Computed values

| Crystal | Symmetry | System | Theory | Remark | Result | expt. |
|---|---|---|---|---|---|---|
| trigonal Cd2MgO3 | P-3m1 | +1.5% equibiaxial strain in (0001) | r²SCAN | - | strain normal to the (0001) plane -1.189 % | - |
| trigonal PtTiS3Te | P3m1 | - | HSE06+D3(BJ) | - | calculated band gap 0.0 eV | - |
| AlN | F-43m | +1.5% uniaxial strain along [111] | r²SCAN | - | lowest optical phonon at the zone centre (negative if imaginary) 647.7 cm⁻¹; mean lattice thermal conductivity at 300 K 286.5 W/(m K); lattice thermal conductivity across the c axis at 300 K 290.1 W/(m K); lattice thermal conductivity along the c axis at 300 K 279.2 W/(m K); mean lattice thermal conductivity at 300 K with a single isotope of each element 286.9 W/(m K) | unstrained AlN (2H, P63mc): thermal conductivity 2.85 W/(cm K); unstrained AlN (P63mc): thermal conductivity 260 W/(m K) (ceramic, >99.8% purity); unstrained AlN (wurtzite, P63mc): thermal conductivity 180 W/(m K) (ceramic) |
| Hf3AuAl3Si2 | P-62m | - | MACE-MPA-0 (machine-learned potential) | - | elastic constant C44 96.84 GPa; Poisson's ratio (Hill average) 0.337; longitudinal speed of sound in a polycrystal 4.995 km/s; transverse speed of sound in a polycrystal 2.474 km/s; elastic Debye temperature 321.2 K | - |
| hexagonal CsIF2 | P6_3/mmc | - | HSE | - | volume 34 Å³ per atom | - |
| trigonal GaIn2As2Sb | P3m1 | uniaxial strain ∥ [0001]: +1.6%, transverse dimensions constant | r²SCAN | - | density of states within about 0.2 eV of the Fermi level 0.049 states/eV per atom; energy relative to the unstrained cell 2.488 meV/atom; uniaxial stress, positive in tension 1.714 GPa | - |
| tetragonal ordered Mg0.2Cd0.8Te | I-4m2 | - | r²SCAN | - | calculated band gap 1.5 eV | - |
| monoclinic Sn5GeSi3C3 | Cm | under biaxial strain of +2% in the (010) plane, other dimensions fixed | HSE | - | density of states within about 0.4 eV of the Fermi level 0.061 states/eV per atom; energy relative to the unstrained cell 11.12 meV/atom; mean in-plane stress, positive in tension 4.179 GPa | - |
| trigonal SnInBaH | P3m1 | - | r²SCAN | - | hole mass (harmonic mean over directions) 0.076 m_e | - |
| orthorhombic W3VCN3 | Pmm2 | - | PBEsol+DMFT | - | largest lasting moment of a d shell in the paramagnet 0.160 μB; largest instantaneous moment of a d shell 1.716 μB; mass enhancement of the quasiparticles 1.104 | - |
| ZrTaNb2 | Fm-3m | - | optB88-vdW | - | density of states within about 0.2 eV of the Fermi level 1.706 states/eV per atom; mean Fermi velocity 4.396 10⁵ m/s | - |
| GaB2P3 | Imm2 | - | MACE-MPA-0 (machine-learned potential) | - | bulk modulus 102 GPa | - |
| tetragonal MoTa5 | P4/mmm | - | MACE-MPA-0 (machine-learned potential) | - | shear modulus (Hill average) 46.85 GPa; Young's modulus (Hill average) 131.2 GPa; elastic constant C11 315.1 GPa; elastic constant C12 182.1 GPa; elastic constant C13 173.1 GPa; elastic constant C33 290.3 GPa | - |
| tetragonal fluorine | I4/m | - | PBEsol+D3(BJ) | without LO-TO splitting | highest zone-center phonon 937 cm⁻¹ | - |
| tetragonal ordered Mg0.2Zn0.8Se | I-4m2 | - | r2SCAN+D4 | - | calculated band gap 2.1 eV | - |
| monoclinic Al2AgS3I | Cm | - | GGA-PBEsol | - | electron effective mass 0.24 electron masses | - |